{"compound": "NbC", "space_group": "Fm-3m", "system": "O in an interstitial position, O on the C site with the host atom pushed off it, p(O2) = 1 bar, assuming no compound formation", "method": "r2SCAN meta-GGA", "remark": "not checked against measurements; the defect's cell may have distorted, which slightly raises its energy", "log10 of the equilibrium concentration of dissolved O in atoms per host atom at 100 °C": -21.3, "log10 of the equilibrium concentration of dissolved O in atoms per host atom at 400 °C": -13.2, "log10 of the equilibrium concentration of dissolved O in atoms per host atom at 800 °C": -9.3}